Calculated properties

H out-diffusion at the Mo(100) surface, areal density 1.3 H atoms/nm², from the strongest binding site no more than 2.15 Å below the surface to the strongest one on it, ignoring tunnelling by BEEF-vdW + harmonic transition-state theory on rescaled rev-vdW-DF2 geometries and vibrations (remark: the same calculation in rev-vdW-DF2 missed its lab check; rough, as the saddle is mainly a motion of other atoms) → log10 of the rate constant in s⁻¹ (200 °C) 12.7, log10 of the rate constant in s⁻¹ (300 °C) 12.9, log10 of the rate constant in s⁻¹ (400 °C) 12.9
C out-diffusion at the Ti(0001) surface, carbon at 1.9 atoms per nm², moving from its lowest energy minimum at depths of 2.15 to 4.3 Å to its lowest at depths up to 2.15 Å by RPBE + harmonic transition-state theory on rescaled rev-vdW-DF2 geometries and vibrations (remark: the same calculation in rev-vdW-DF2 missed its lab check; magnetic, but relaxed without spin; a whole plane shifted sideways, so it may depend on the slab's size) → log10 of the rate constant in s⁻¹ (200 °C) -6.2, log10 of the rate constant in s⁻¹ (300 °C) -2.8, log10 of the rate constant in s⁻¹ (400 °C) -0.4
inward diffusion of S at the Ta(110) surface, 1.6 S atoms/nm², from its most stable site on the surface to that up to 2.15 Å deep by r2SCAN+rVV10 + harmonic transition-state theory on rescaled rev-vdW-DF2 geometries and vibrations (remark: not checked against measurements; the saddle leads to a state with a displaced host atom) → log10 of the rate constant in s⁻¹ (200 °C) -23.8, log10 of the rate constant in s⁻¹ (300 °C) -17.5, log10 of the rate constant in s⁻¹ (400 °C) -13.1
outward diffusion of C at the Al-terminated γ-TiAl(110) surface, indices of the four-atom cell, 1.5 C atoms/nm², from its most stable site 2.15 to 5 Å deep to that up to 2.15 Å deep by BEEF-vdW + harmonic transition-state theory on rescaled rev-vdW-DF2 geometries and vibrations (remark: not checked against measurements; a whole plane shifted sideways, so it may depend on the slab's size) → log10 of the rate constant in s⁻¹ (200 °C) -11.0, log10 of the rate constant in s⁻¹ (300 °C) -6.7, log10 of the rate constant in s⁻¹ (400 °C) -3.8
La2Si2O7 (amorphous), reaction Si-O + CH3OH → Si-OCH3 + H-O of one molecule with one Si-O bond, at one 1.63 Å bond picked for a low transition state and for a low product, with the attacked Si bonded to 4 O, and the leaving O to 1 Si and 2 La at angles of 100° and 130° to the bond by transition-state theory on r2SCAN+rVV10 (remark: not checked against measurements; a learned potential made the glass; other bonds change too; the search is unsure in glasses with a metal; the highest of 2 saddles; includes the molecule's move from another atom, where it may react more easily; no tunnelling or back reaction) → log10 of the rate constant in s⁻¹ (once the molecule is beside the bond, 400 °C) 11.7, log10 of the rate constant in s⁻¹ (once the molecule is beside the bond, 900 °C) 12.1
inward diffusion of F at the Ni/Si-terminated NiSi(111) surface, axes b < a < c, the most weakly bound atom of an adsorbed layer of 5.2 F atoms/nm² (4 per cell), with the others left on the surface, from its most stable site on the surface to that up to 2.15 Å deep by r2SCAN+rVV10 + harmonic transition-state theory on rescaled rev-vdW-DF2 geometries and vibrations (remark: not checked against measurements; a whole plane shifted sideways, so it may depend on the slab's size; the saddle leads to a state with another adatom moved) → log10 of the rate constant in s⁻¹ (200 °C) -35.3, log10 of the rate constant in s⁻¹ (300 °C) -27.0, log10 of the rate constant in s⁻¹ (400 °C) -21.2
outdiffusion of atomic nitrogen at the silicon/titanium-terminated TiSi(210) surface, axes b < c < a, the most weakly bound atom of an adsorbed layer of 5.1 N atoms/nm² (5 per cell), with the others left on the surface, from its most stable site up to 2.15 Å deep to that on the surface by rev-vdW-DF2 + harmonic transition-state theory (remark: not checked against measurements) → log10 of the rate constant in s⁻¹ (200 °C) 3.9, log10 of the rate constant in s⁻¹ (300 °C) 5.5, log10 of the rate constant in s⁻¹ (400 °C) 6.6
outward migration of atomic oxygen at the silicon-terminated (011) surface of PtSi, b < a < c, 1.3 O/nm², deeper (2.37–4.73 Å) to shallower (≤ 2.37 Å) most stable site by BEEF-vdW + harmonic transition-state theory on rescaled rev-vdW-DF2 geometries and vibrations (remark: not checked against measurements) → log10 of the rate constant in s⁻¹ (200 °C) 4.8, log10 of the rate constant in s⁻¹ (300 °C) 6.2, log10 of the rate constant in s⁻¹ (400 °C) 7.2
B ingress at the Al-terminated (110) face of Al3Ti, 1.4 × 10¹⁴ B atoms/cm², migration from the most favorable site no deeper than 2.15 Å to the most favorable one 2.15–5 Å deep by BEEF-vdW + harmonic transition-state theory on rescaled rev-vdW-DF2 geometries and vibrations (remark: not checked against measurements) → log10 of the rate constant in s⁻¹ (200 °C) -1.7, log10 of the rate constant in s⁻¹ (300 °C) 0.9, log10 of the rate constant in s⁻¹ (400 °C) 2.7
outward diffusion of S at the Pd(111) surface, 1.7 S atoms/nm², from its most stable site 2.15 to 4.3 Å deep to that up to 2.15 Å deep by rev-vdW-DF2 + harmonic transition-state theory (remark: not checked against measurements; the saddle leads to a state with a displaced host atom) → log10 of the rate constant in s⁻¹ (200 °C) 6.4, log10 of the rate constant in s⁻¹ (300 °C) 7.6, log10 of the rate constant in s⁻¹ (400 °C) 8.4
outward diffusion of H at the Cu(100) surface, the most weakly bound atom of an adsorbed layer of 10.2 H atoms/nm² (6 per cell), with the others left on the surface, from its most stable site up to 2.15 Å deep to that on the surface, no tunneling by r2SCAN+rVV10 + harmonic transition-state theory on rescaled rev-vdW-DF2 geometries and vibrations (remark: not checked against measurements; a host atom moved far off its site; metastable, as a structure with another adatom moved lies lower; rough, as the saddle is mainly a motion of other atoms; the saddle leads to a state with another adatom moved; almost no barrier, so only a formal rate) → log10 of the rate constant in s⁻¹ (200 °C) 13.0, log10 of the rate constant in s⁻¹ (300 °C) 13.1, log10 of the rate constant in s⁻¹ (400 °C) 13.1
amorphous SiO2 with one OH group to six Si (modelled as Si36O75H6), reaction Si-O + H2S → Si-SH + H-O of one molecule with one Si-O bond, at one 1.61 Å bond picked for a low transition state, with the attacked Si bonded to 4 O, and the leaving O to 2 Si at an angle of 140° to the bond by transition-state theory on r2SCAN+rVV10 (remark: not checked against measurements; the glass is a bond-switching model; may be several orders of magnitude too high; the highest of 2 saddles; rough, as the saddle's unstable mode wasn't resolved; no tunnelling or back reaction) → log10 of the rate constant in s⁻¹ (once the molecule is beside the bond, 25 °C) -16.6, log10 of the rate per bond in s⁻¹ (in equilibrium with the gas at 1 bar, 25 °C) -16.7
outward diffusion of N at the Al-terminated Al3Ta(110) surface, the most weakly bound atom of an adsorbed layer of 4.3 N atoms/nm² (3 per cell), with the others left on the surface, from its most stable site up to 2.15 Å deep to that on the surface by BEEF-vdW + harmonic transition-state theory on rescaled rev-vdW-DF2 geometries and vibrations (remark: not checked against measurements) → log10 of the rate constant in s⁻¹ (200 °C) 2.4, log10 of the rate constant in s⁻¹ (300 °C) 4.3, log10 of the rate constant in s⁻¹ (400 °C) 5.6
outward migration of fluorine at the aluminum-terminated θ-CuAl2(001) surface, fluorine at 1.4 atoms per nm², moving from its lowest energy minimum at depths of 2.15 to 5 Å to its lowest at depths up to 2.15 Å by BEEF-vdW + harmonic transition-state theory on rescaled rev-vdW-DF2 geometries and vibrations (remark: not checked against measurements) → log10 of the rate constant in s⁻¹ (200 °C) 6.1, log10 of the rate constant in s⁻¹ (300 °C) 7.3, log10 of the rate constant in s⁻¹ (400 °C) 8.1
outward migration of B at the tetragonal MoSi2(110) surface with mixed Mo/Si termination, boron at 1.9 atoms per nm², moving from its lowest energy minimum at depths of 2.15 to 4.3 Å to its lowest at depths up to 2.15 Å by RPBE + harmonic transition-state theory on rescaled rev-vdW-DF2 geometries and vibrations (remark: not checked against measurements; a lower minimum on the inner side makes the barrier from there higher; the saddle leads to a state with a displaced host atom) → log10 of the rate constant in s⁻¹ (200 °C) 1.4, log10 of the rate constant in s⁻¹ (300 °C) 3.5, log10 of the rate constant in s⁻¹ (400 °C) 4.9
F diffusion into the W(100) surface, F coverage 1.2 atoms/nm², from the most stable surface site to the most stable subsurface site up to 2.15 Å deep by r2SCAN+rVV10 + harmonic transition-state theory on rescaled rev-vdW-DF2 geometries and vibrations (remark: not checked against measurements) → log10 of the rate constant in s⁻¹ (200 °C) -64.1, log10 of the rate constant in s⁻¹ (300 °C) -50.8, log10 of the rate constant in s⁻¹ (400 °C) -41.5
S diffusion into the Rh(100) surface, 1.7 S atoms/nm², from the most stable surface site to the most stable site 2.15–4.3 Å below the surface by r2SCAN+rVV10 + harmonic transition-state theory on rescaled rev-vdW-DF2 geometries and vibrations (remark: not checked against measurements; the saddle leads to a state with a displaced host atom) → log10 of the rate constant in s⁻¹ (200 °C) -41.0, log10 of the rate constant in s⁻¹ (300 °C) -31.6, log10 of the rate constant in s⁻¹ (400 °C) -25.0
outward diffusion of N at the Si-terminated C49-TiSi2(021) surface, axes a < c < b, the most weakly bound atom of an adsorbed layer of 4.9 N atoms/nm² (4 per cell), with the others left on the surface, from its most stable site up to 2.37 Å deep to that on the surface by BEEF-vdW + harmonic transition-state theory on rescaled rev-vdW-DF2 geometries and vibrations (remark: not checked against measurements; the real surface would probably be partly covered by its own adatoms) → log10 of the rate constant in s⁻¹ (200 °C) 5.9, log10 of the rate constant in s⁻¹ (300 °C) 7.1, log10 of the rate constant in s⁻¹ (400 °C) 8.0
N in-diffusion at Al/Ru-terminated RuAl(110), N coverage 1.3 atoms/nm², from the most stable surface site to the most stable subsurface site up to 2.15 Å deep by BEEF-vdW + harmonic transition-state theory on rescaled rev-vdW-DF2 geometries and vibrations (remark: not checked against measurements) → log10 of the rate constant in s⁻¹ (200 °C) -4.1, log10 of the rate constant in s⁻¹ (300 °C) -1.1, log10 of the rate constant in s⁻¹ (400 °C) 1.0
HfAl2O5 (amorphous), reaction Hf-O + NH3 → Hf-NH2 + H-O of one molecule with one Hf-O bond, for one 1.96 Å Hf–O bond selected for low product energy, attacked Hf coordinated by 6 O, leaving O by 2 Hf, Hf–O–Hf angle 139° by transition-state theory on r2SCAN+rVV10 (remark: not checked against measurements; a learned potential made the glass; other bonds change too; the search is unsure in glasses with a metal; includes the molecule's move from another atom, where it may react more easily; leaves out any barrier to the bond's final parting; no tunnelling or back reaction) → log10 of the rate constant in s⁻¹ (once the molecule is beside the bond, 400 °C) 6.3, log10 of the rate constant in s⁻¹ (once the molecule is beside the bond, 900 °C) 9.2
low-k organosilicate glass (SiCOH) with a 1:1 CH3:Si ratio (Si22C22O33H66 supercell), reaction Si-O + CH3OH → Si-OCH3 + H-O of one molecule with one Si-O bond, site selected for a low-energy activated complex, Si–O distance 1.63 Å, first shell of 3 O and 1 C for the attacked Si and 2 Si for the leaving O, Si–O–Si = 132° by transition-state theory on r2SCAN+rVV10 (remark: not checked against measurements; the glass is a bond-switching model; may be several orders of magnitude too high; the highest of 2 saddles; no tunnelling or back reaction) → log10 of the rate constant in s⁻¹ (once the molecule is beside the bond, 25 °C) -12.6, log10 of the rate per bond in s⁻¹ (in equilibrium with the gas at 1 bar, 25 °C) -12.8
outward migration of atomic nitrogen at the silicon-terminated (111) surface of NiSi2, N adlayer at 5.9 at./nm² (3 at./cell), only the most weakly held atom starting below the surface, from its energetically preferred site within a depth of 2.58 Å to its preferred surface site by RPBE + harmonic transition-state theory on rescaled rev-vdW-DF2 geometries and vibrations (remark: not checked against measurements; the layer reconstructs the surface, and other reconstructions may be lower; a whole plane shifted sideways, so it may depend on the slab's size; the saddle leads to a state with a displaced host atom) → log10 of the rate constant in s⁻¹ (200 °C) 0.1, log10 of the rate constant in s⁻¹ (300 °C) 2.4, log10 of the rate constant in s⁻¹ (400 °C) 4.0
inward H diffusion at the FM Ni(111) surface, H coverage 14.7 nm⁻² (7 atoms/cell), the most weakly held atom hopping from its lowest-energy site in the top 2.15 Å to its lowest-energy site 2.15–4.3 Å down, the rest remaining on the surface, no tunneling by BEEF-vdW + harmonic transition-state theory on rescaled rev-vdW-DF2 geometries and vibrations (remark: not checked against measurements) → log10 of the rate constant in s⁻¹ (200 °C) 6.9, log10 of the rate constant in s⁻¹ (300 °C) 8.0, log10 of the rate constant in s⁻¹ (400 °C) 8.7
Cl ingress at the Si-terminated (10-12) face of NbSi2, Cl coverage 1.0 atoms/nm², from the most stable surface site to the most stable subsurface site up to 2.15 Å deep by BEEF-vdW + harmonic transition-state theory on rescaled rev-vdW-DF2 geometries and vibrations (remark: not checked against measurements; a host atom moved far off its site; a lower route may have been missed; rough, as the saddle is mainly a motion of other atoms) → log10 of the rate constant in s⁻¹ (200 °C) -61.7, log10 of the rate constant in s⁻¹ (300 °C) -48.8, log10 of the rate constant in s⁻¹ (400 °C) -39.7